We ran PBEsol on HSE06 geometries on a complex of a lattice vacancy and F at an interstitial site in diamond cubic elemental silicon (charge -1, spin 1, about C3v symmetry, nucleus: Si with 4 Si at 2.36 to 2.37 Å, 2.36 Å from the atom with the most spin, mean of 6 alike) and found that its net spin on the atom (in its Voronoi cell) is 0.039 electrons.
We ran PBEsol on HSE06 geometries on a vacant O site in baddeleyite-type hafnium(IV) oxide (charge -1, spin 1/2, on the O site with 4 Hf at a mean 2.20 Å, about C1 symmetry, nucleus: Hf with 6 O at 2.05 to 2.25 Å, 3.39 Å from the atom with the most spin) and found that its net spin on the atom (in its Voronoi cell) is 0.058 electrons.
We ran PBEsol on HSE06 geometries on W at an interstitial site in 4H-carborundum (4H polytype, charge +1, spin 1/2, about C3v symmetry, nucleus: Si with 4 C at 1.86 to 1.89 Å, 4.93 Å from the atom with the most spin, mean of 3 alike) and found that its net spin on the atom (in its Voronoi cell) is 0.003 electrons.
We ran r2SCAN on HSE06 geometries on a complex of a vacant O site and a vacant O site in hexagonal lanthanum sesquioxide [P3̄m1, No. 164] (charge -2, spin 1, on the O site with 6 La at a mean 2.73 Å and the O site with 4 La at a mean 2.39 Å, about Cs symmetry, nucleus: La with 6 O at 2.35 to 2.77 Å, 3.74 Å from the atom with the most spin) and found that its net spin on the atom (in its Voronoi cell) is 0.125 electrons.
We ran DD-PBE0 on HSE06 geometries on F on O's site in HfSiO4 [I41/amd] (charge 0, spin 1/2, about Cs symmetry, nucleus: Si with 3 O at 1.61 to 1.62 Å and 1 Si at 2.66 Å, with the most spin) (remark: this charge is never the stable one) and found that its net spin on the atom (in its Voronoi cell) is 0.450 electrons.
We ran PBEsol on HSE06 geometries on a complex of substitutional Ge on the Si site and a vacant Si site in beta-trisilicon tetranitride [P6₃/m, No. 176] (charge -1, spin 1/2, about C1 symmetry, nucleus: Si with 4 N at 1.69 to 1.74 Å, 1.69 Å from the atom with the most spin) and found that its net spin on the atom (in its Voronoi cell) is 0.011 electrons.
When a complex of substitutional P on the Ge site and a vacant Si site in zinc blende SiGe (an ordered alloy, charge -2, spin 1/2, about Cs symmetry, nucleus: Si with 4 Ge at 2.40 to 2.41 Å, 6.22 Å from the atom with the most spin, mean of 2 alike) is calculated with DD-PBE0 on HSE06 geometries, the net spin on the atom (in its Voronoi cell) is 0.009 electrons.
We ran DD-PBE0 on HSE06 geometries on substitutional Zn on the Al site in alpha-aluminum(III) oxide [R3̄c, No. 167] (charge 0, spin 1/2, about C1 symmetry, nucleus: Al with 6 O at 1.85 to 1.96 Å, 1.89 Å from the atom with the most spin) and found that its net spin on the atom (in its Voronoi cell) is -0.004 electrons.
When a complex of substitutional Al on the Si site and substitutional C on the Si site in quartz (silicon(IV) oxide) [P3₂21, No. 154] (charge +1, spin 1, about C1 symmetry, nucleus: Si with 4 O at 1.60 to 1.66 Å, 1.66 Å from the atom with the most spin) is calculated with PBEsol on HSE06 geometries, the net spin on the atom (in its Voronoi cell) is -0.008 electrons.
We ran r2SCAN on HSE06 geometries on Ga on the As site in ZB gallium monoarsenide (charge +1, spin 3/2, about Td symmetry, nucleus: Ga with 4 As at 2.45 to 2.47 Å, 6.21 Å from the atom with the most spin, mean of 12 alike) (remark: the ground state is unsure) and found that its net spin on the atom (in its Voronoi cell) is 0.020 electrons.
We ran HSE06 on substitutional Ge on the N site in alpha-gallium mononitride (charge +2, spin 3/2, about C3v symmetry, nucleus: Ga with 4 N at 1.92 to 1.96 Å, 5.0 Å from the atom with the most spin, mean of 6 alike) and found that its net spin on the atom (in its Voronoi cell) is 0.006 electrons, its net p spin on the atom (in its PAW sphere) is 0.005 electrons and its net d spin on the atom (in its PAW sphere) is 0.003 electrons.
We ran DD-PBE0 on HSE06 geometries on substitutional Ru on the Zn site in B4 zinc monoxide (charge +1, spin 5/2, about C3v symmetry, nucleus: Ru with 4 O at 2.04 to 2.05 Å, part of the defect and with the most spin) and found that its net spin on the atom (in its Voronoi cell) is 3.770 electrons.
We ran r2SCAN on HSE06 geometries on a Zr self-interstitial in monoclinic zirconium(IV) oxide [P2₁/c, No. 14] (charge +3, spin 1/2, about C1 symmetry, nucleus: Zr with 7 O at 2.03 to 2.38 Å and 1 Zr at 2.57 Å, part of the defect and with the most spin) and found that its net spin on the atom (in its Voronoi cell) is 0.358 electrons.
We ran HSE06 on a complex of F at an interstitial site and H at an interstitial site in InGaZnO₄ (indium gallium zinc oxide) [P2/m, No. 10] (Ga and Zn ordered in rows, charge +1, spin 1/2, about C1 symmetry, nucleus: F with 2 Zn at 1.96 to 1.99 Å, 1 Ga at 2.02 Å and 1 H at 2.08 Å, part of the defect, 4.31 Å from the atom with the most spin) (remark: a lower, rearranged state exists) and found that its net spin on the atom (in its Voronoi cell) is 0.012 electrons and its net p spin on the atom (in its PAW sphere) is 0.012 electrons.
We ran r2SCAN on HSE06 geometries on a vacancy of Hf next to a vacancy of O in HfZrO4 [Pc] (polar orthorhombic phase, Hf and Zr in alternate (001) planes, charge -1, spin 1/2, on the O site with 2 Hf and 1 Zr at a mean 2.11 Å, about C1 symmetry, nucleus: Hf with 7 O at 2.06 to 2.25 Å, 3.82 Å from the atom with the most spin) (remark: this charge is never the stable one) and found that its net spin on the atom (in its Voronoi cell) is 0.003 electrons.